| Crystal | System | Theory | Remark | Initial-state O 1s binding-energy shift caused by the defect (one atom 2.9 Å from the defect's centre) [eV] | Initial-state O 1s binding-energy shift caused by the defect (one atom 3.1 Å from the defect's centre, the lower in value of 2 sorts there) [eV] | Initial-state O 1s binding-energy shift caused by the defect (one atom 3.1 Å from the defect's centre, the higher in value of 2 sorts there) [eV] | Initial-state O 1s binding-energy shift caused by the defect (one atom 3.4 Å from the defect's centre, the lower in value of 2 sorts there) [eV] | Initial-state O 1s binding-energy shift caused by the defect (one atom 3.4 Å from the defect's centre, the higher in value of 2 sorts there) [eV] | Initial-state O 1s binding-energy shift caused by the defect (one atom 3.5 Å from the defect's centre, the lower in value of 2 sorts there) [eV] |
|---|---|---|---|---|---|---|---|---|---|
| amorphous HfO2 on amorphous In3GaZn2O8 | O vacancy (charge 0; 4.0 Å into the amorphous In3GaZn2O8 from the interface; nearest its centre are O at 1.5 Å, In at 2.0 Å and Zn at 2.1 Å) in a stack | PBEsol on HSE06 geometries | atoms' shifts narrowly missed their lab check; one small model of the interface; includes a wider rearrangement of the stack; atoms move off their sites; the defect has rebonded away from its first site | -0.15 | 0.32 | 0.57 | -0.38 | -0.04 | -0.26 |